Formula & Space group & Case & Functional & Remark & Result \\
\hline
bismuth oxytelluride (Bi2O2Te) & I4/mmm & - & WC & - & calculated gap between filled and empty levels 0.000 eV \\
WMo2Ru3 (11-20) & P-6m2 & thickness t = 6.9 Å & DFT (PBEsol) & - & work function 4.26 eV \\
D022 tantalum trialuminide & - & - & rev-vdW-DF2 & - & density of states within about 0.4 eV of the Fermi level 0.196 states/eV per atom \\
fluorite-type PtSn2 (110) & Fm-3m & thickness t = 4.6 Å & r²SCAN+SOC & - & surface energy 0.75 J/m² \\
Ta4CuGa & I422 & Mn substituting for Cu, 1 in 4 & PET-OMat-S (machine-learned potential) & - & substitution energy -0.03 eV \\
Ag4Zn3 (100) & I4/mmm & thickness t = 6.1 Å & HISS & doubtful: the cells may differ in a second way, such as a distortion that only some of them made, so their differences needn't come from the stated change & density of states within about 0.2 eV of the Fermi level 0.304 states/eV per atom \\
Zr2PdAl2 (100) & P4/mbm & thickness t = 19.4 Å & hybrid DFT (HSE06) & - & calculated band gap 0.00 eV \\
TiV2Cr & P4/mmm & - & PET-OMat-S (machine-learned potential) & - & energy of formation 0.01 eV per atom \\
SrCaNF (11-20) & R3m & thickness t = 10.8 Å & r²SCAN-L & doubtful: it includes the strain energy of another functional's geometry & surface energy 1.06 J/m² \\
Ti4VMo & Amm2 & - & DFT (r2SCAN) & - & mean distance from Ti to its 8 nearest neighbours 2.777 Å \\
scrutinyite-type tin dioxide & - & Na atom occupying a Sn lattice site (Na(Sn)), 1 out of 8 & DD-RSH-CAM & - & net spin moment of the cell 3 μB; largest spin moment on one atom 0.868 μB \\
Pt2S2SeTe & P2/m & - & r²SCAN+rVV10 & - & density of states within about 0.4 eV of the Fermi level 0.192 states/eV per atom \\
L12 TaCo3 & - & - & r²SCAN+SOC & - & density of states within about 0.4 eV of the Fermi level 0.835 states/eV per atom \\
Al4GaB7P12 & P3m1 & middle pair & SCAN+rVV10 & - & calculated widest gap near the Fermi level 0.417 eV; calculated gap between filled and empty levels 0.417 eV \\
Rb2AsOF5 & I4mm & - & hybrid DFT (HSE06) & - & calculated widest gap near the Fermi level 5.502 eV; calculated gap between filled and empty levels 5.502 eV \\
LaRhPF & P4/nmm & neutral antisite La on the Rh sublattice (La(Rh)), 32-atom supercell & DFT (r2SCAN) & - & mean outward shift of the defect site's first shell of neighbours 0.324 Å; largest shift of a host atom 0.338 Å \\
Sc2Te3 & R-3c & (10-11) surface, 8.9 Å film & hybrid DFT (HSE06) & - & calculated band gap 1.71 eV \\
BaNiGe2 (10-10) & R-3m & thickness t = 11.7 Å & DFT (r2SCAN) & - & calculated band gap 0.00 eV \\
Mg3Ga2O6 & R3m & neutral missing Ga atom (v(Ga)) (5-fold site), relative to the pure elements, supercell of 33 atoms & AM05 & doubtful: it includes the strain energy of another functional's geometry & defect formation energy 8.98 eV \\
TiNb4 & C2/m & (100) surface, 6.7 Å film & hybrid DFT (HSE06) & - & work function 3.49 eV \\
CsSnGaF6 & P1 & neutral F vacancy (site 6 of 6), 27-atom cell & DD-r²SCANH & doubtful & calculated widest gap near the Fermi level 4.149 eV \\
NbMoSe3Te & P-3m1 & Bi atom occupying a Se lattice site (Bi(Se)) (site 3 of 3), 1 out of 18 & hybrid DFT (HSE06) & doubtful: it includes the strain energy of another functional's geometry & substitution energy 2.13 eV \\
α-Ta2C & P-3m1 & In substituting for Ta, 1 in 18 & AM05 & doubtful: it includes the strain energy of another functional's geometry & substitution energy 3.38 eV \\
TiVGe (001) & Pnma & thickness t = 12.0 Å & DFT (PBEsol) & - & surface energy 2.58 J/m² \\
Ga4N2PAs (010) & Cm & thickness t = 7.1 Å & hybrid DFT (HSE06) & - & calculated smallest direct gap 1.573 eV \\
ordered ZnS0.5Se0.5 & Cm & neutral missing Se atom (v(Se)) (site 2 of 4), relative to the pure elements, supercell of 32 atoms & PET-OMAD-S (machine-learned potential) & - & defect formation energy 3.41 eV \\
Ga7AlN5As3 & P1 & - & WC & - & density of states within about 0.4 eV of the Fermi level 0.092 states/eV per atom \\
TiSnPt2S8 & P3m1 & neutral Sn interstitial (Sn(i)), relative to the pure elements, supercell of 36 atoms & optB88-vdW & doubtful: it includes the strain energy of another functional's geometry & defect formation energy 0.56 eV \\
BaIn2Te4 (100) & I422 & thickness t = 16.9 Å & HISS & - & calculated band gap 2.12 eV \\
BaCaFeN2 (010) & C2/m & thickness t = 4.9 Å & DFT (PBEsol) & not the ground state & work function 2.49 eV \\
Sr2IrGa2 (010) & C2/m & thickness t = 4.3 Å & DFT (PBEsol) & - & calculated band gap 0.00 eV \\
ordered Ga0.5Al0.5Sb & P-4m2 & neutral missing Sb atom (v(Sb)) (next to 2 Al and 2 Ga), 48-atom supercell & DFT (PBEsol) & - & calculated gap between filled and empty levels 0.000 eV \\